Sb5Se8 (space group F-43m); r2SCAN+rVV10; bulk modulus 32 GPa
Ti3Y4GeO14 (space group #166); r2SCAN; bulk modulus 207 GPa
Zr3ScCON2 (space group #123); r2SCAN; bulk modulus 235 GPa
Ru2ScSb (space group #225); r2SCAN+rVV10; bulk modulus 205 GPa
MgCaSb2 (space group #62); r2SCAN+rVV10; bulk modulus 40 GPa
GaAg3Mg2 (space group #65); r2SCAN; bulk modulus 74 GPa
BaGe3 (space group #194); r2SCAN; bulk modulus 36 GPa
BiCuS (space group Pnma); r2SCAN; bulk modulus 51 GPa
CuRh2 (space group #164); r2SCAN+D4; bulk modulus 244 GPa
In2MgY3 (space group #65); r2SCAN+rVV10; bulk modulus 59 GPa
Hg4CdTe5 (space group I-4m2); r2SCAN+rVV10; bulk modulus 43 GPa
anticotunnite Li2O; r2SCAN; bulk modulus 81 GPa [measured: bulk modulus = 188 GPa (anti-cottunite)]